Simulation summary

crystal, system, method, remark, result
"La,Ta co-doped antipolar orthorhombic Pbca Hf₀.₅Zr₀.₅O₂ with 6.25% La and 6.25% Ta on the cation sites", "epitaxially strained to the (001) plane of the polar phase at +2% biaxial strain, in its own lowest-energy orientation, single Hf₁₄Zr₁₄La₂Ta₂O₆₄ SQS", HSE06 on r2SCAN+rVV10 geometries, not checked against measurements, total energy relative to the ferroelectric orthorhombic (Pca2_1) film -4.8 meV per formula unit
(2×2) adatom and rest-atom reconstruction of bare Si(111), "C atom (bonded to H and 2 C; one of 2 alike) of intact adsorbed pyridine, 0.65 nm⁻² coverage", r2SCAN+rVV10, the real surface's full reconstruction is left out, bond length d(C-H) 1.08 Å; lower end of the C–C bond-length range 1.34 Å; maximum bond distance r_max(C–C) 1.49 Å; vertical distance above the highest heavy atom of the adsorbate-free surface 1.9 Å
hydroxylated α-Al₂O₃(0001) termination with 15.3 μ-OH/nm², "N atom (bonded to 2 C and Al; accepting an H bond from O; one of 3 alike) of intact adsorbed Al(NMe2)3, 0.73 nm⁻² coverage", PBEsol ΔSCF on r2SCAN+rVV10 geometries, "its lab check passed, but had no case like this", BE(N 1s) relative to E_vac of the surface prior to adsorption (single-line experimental calibration) 401.89 eV
amorphous phase of In-Ga-Zn-O with 1:4:1 cation stoichiometry, "O atom (bonded to 3 Ga; 1.99 Å from the defect) at interstitial H (charge +1; as a hydroxyl; nearest metals Ga at 2.4 Å, Ga at 2.4 Å, Ga at 2.8 Å, Zn at 3.0 Å and Ga at 3.1 Å)", DFT-r2SCAN, such values missed their lab check; a learned potential made the glass, nuclear quadrupole coupling constant C_Q of ¹⁷O 3.61 MHz; asymmetry parameter of the nuclear quadrupole interaction 0.54